First-principles data

| Crystal | Space group | System | Method | Remark | Result |
|---|---|---|---|---|---|
| WF₆ + BH₃ → WHF₅ + BH₂F ligand-exchange transition state in the gas phase | - | spin multiplicity 1, reaction step 1/2 | ωB97X-D3(BJ) | - | d(W–F) for the bond broken by the reaction 1.91 Å; Mayer bond order (MBO) of the W–F bond cleaved during the reaction 0.80; d(B–H) for the bond broken by the reaction 1.21 Å; Mayer bond order (MBO) of the B–H bond cleaved during the reaction 0.88; W-H internuclear distance for the bond formed in going from reactants to products 2.63 Å; Mayer bond order (MBO) of the W–H bond created during the reaction 0.10 |
| alpha-GeSe | Pnma | Mg replacing Ge (Mg_Ge) | DD-RSH-CAM | - | only thermodynamically stable charge state 0.00 e |
| polar orthorhombic (Pca21) Hf0.5Zr0.5O2 with La on 18.8% of the cation sites and compensating vacancies on 4.69% of the O sites | - | stress-free, one quasi-random Hf13Zr13La6O61 cell, single domain, axis 1 the long one and 3 along the polarization as counted from fluorite | DFT-LDA | not checked against measurements | elastic stiffness C44 71 GPa; elastic stiffness C55 66 GPa; elastic stiffness C66 83 GPa |
| amorphous Al2O3 between Mo(110) electrodes with 6.2 more O per nm² | - | Mo atom (bonded to 2 O at 2.06 to 2.34 Å and 9 Mo at 2.58 to 3.23 Å; in the electrode's outer plane) in a stack | PBEsol ΔSCF on r²SCAN geometries | atoms' shifts narrowly missed their lab check; one small model of the interface; the stack has a lower, rebuilt form | Mo 3d5/2 binding energy relative to the Fermi level, calibrated to one measured line 228.18 eV; ΔBE (Mo 3d, vs. electrode-interior mean) 0.05 eV; initial-state shift ΔEB of the Mo 3d level relative to its mean in the interior of the electrode 0.12 eV; final-state contribution to the Mo 3d core-level shift relative to the mean line inside the electrode -0.07 eV |
| the reaction CH2CH(O)CHCH* → CH2CH(O)CHC* + H* on Ir(111) | - | - | optB88-vdW//rev-vdW-DF2 | not checked against measurements | reaction energy at infinite separation of the adsorbed species -0.36 eV |
| gaseous TiCp2Cl⁻ | - | triplet, anion of: chlorobis(cyclopentadienyl)titanium | ωB97M-V//ωB97X-D3(BJ) | the singlet is spin-contaminated, so the true gap may differ much | singlet–triplet splitting ΔEST (singlet minus triplet, no ZPE) 0.23 eV |
| W₁₇O₄₇ | P2/m | - | optB88-vdW//rev-vdW-DF2 | not checked against measurements; its phonons are doubtful; open d shells are described poorly without a U | ΔfG at T = 200 °C, harmonic, referenced to W(s) + O₂(g) at p(O₂) = 1 bar -2.042 eV per atom; ΔfG at T = 300 °C, harmonic, referenced to W(s) + O₂(g) at p(O₂) = 1 bar -1.976 eV per atom; ΔfG at T = 400 °C, harmonic, referenced to W(s) + O₂(g) at p(O₂) = 1 bar -1.910 eV per atom |
| gaseous SeOCl | - | name: chlorooxoselenium | ωB97M-V//ωB97X-D3(BJ) | a ground state's spin is unsure | adiabatic electron affinity (AEA) 2.12 eV |
| amorphous SiO₂ with 4.1 OH groups/nm² | - | C atom (in a molecule with no bond to the surface; bonded to 2 H and 2 C) of intact adsorbed Si(nPr)Cl3, surface concentration Γ = 0.69 nm⁻² | r²SCAN on r²SCAN+rVV10 geometries | one small patch, and a learned potential made the glass; the surface is metastable, as it has a lower form | Bader effective charge of carbon in the ground state 0.06 e; Bader charge of C with the core hole (hole charge included) -1.07 e; gain in QTAIM electron population of the adsorbate due to the core hole (exaggerates the charge transfer) 0.05 |
| excess Na atom in non-crystalline InGaZnO₄ | - | defect charge +1, EF at mid-gap, mean over cells (lowest-energy site in each) | HSE06 on r²SCAN geometries | not checked against measurements; a learned potential made the glass | solution energy relative to a free Na atom -3.88 eV |
| gaseous NbO2F⁺ | - | doublet, cation of: fluorodioxoniobium | ωB97X-D3(BJ) | - | zero-point energy EZP 0.195 eV |
| gaseous Et2S | - | name: diethyl sulfide | ωB97M-V without VV10//ωB97X-D3(BJ) | not checked against measurements | rotationally averaged electronic polarisability in the static limit 11.0 Å^3 |